Computed values

[LAK on r2SCAN geometries] amorphous InGaZnO4 of low density (5.24 g/cm³), O vacancy holding one H (charge 0; as H on metal; the missing O was bonded to 1 In, 1 Ga and 1 Zn; nearest metals Zn at 2.1 Å, Ga at 2.2 Å, In at 2.3 Å, Zn at 2.8 Å and In at 3.0 Å) (remark: not checked against measurements; a learned potential made the glass; this form is never the stable one in HSE06): standard deviation of the complete electron paramagnetic resonance line shape from hyperfine coupling to indium, gallium and hydrogen nuclei = 696.7 mT, standard deviation of the full EPR spectrum due to In, Ga and H hyperfine splittings excluding the largest-contributing nucleus = 8.1 mT, spin PR (fraction of the ~170-atom supercell) = 0.026